{"compound": "trigonal PbScPuO6", "space_group": "P-31c", "method": "r2SCAN+U", "Vzz at the Pb nucleus [×10²¹ V/m²]": -4.85, "ηQ(Pb)": 0.01, "Vzz at the Sc nucleus [×10²¹ V/m²]": 1.87, "ηQ(Sc)": 0.00, "Sc quadrupolar coupling constant CQ (absolute value) [MHz]": 9.96, "highest nuclear quadrupole resonance frequency of scandium [MHz]": 2.13}
{"compound": "orthorhombic KCeF5", "space_group": "Immm", "method": "DFT-r2SCAN", "Vzz at the K nucleus [×10²¹ V/m²]": 2.56, "ηQ(K)": 0.35, "K quadrupolar coupling constant CQ (absolute value) [MHz]": 3.74, "highest nuclear quadrupole resonance frequency of potassium [MHz]": 1.91, "Vzz at the Ce nucleus [×10²¹ V/m²]": 14.7, "ηQ(Ce)": 0.26}
{"compound": "Ni4PdCu", "space_group": "C2/m", "method": "DFT-r2SCAN", "Vzz at the Pd nucleus [×10²¹ V/m²]": -1.90, "ηQ(Pd)": 0.26, "Pd quadrupolar coupling constant CQ (absolute value) [MHz]": 30.4, "highest nuclear quadrupole resonance frequency of palladium [MHz]": 8.99, "Vzz at the Cu nucleus [×10²¹ V/m²]": -1.10, "ηQ(Cu)": 0.24}
{"compound": "monoclinic Rb2Ag2SrI6", "space_group": "C2/m", "method": "r2SCAN+rVV10", "Vzz at the Sr nucleus [×10²¹ V/m²]": 2.09, "ηQ(Sr)": 0.92, "Sr quadrupolar coupling constant CQ (absolute value) [MHz]": 15.4, "highest nuclear quadrupole resonance frequency of strontium [MHz]": 2.39}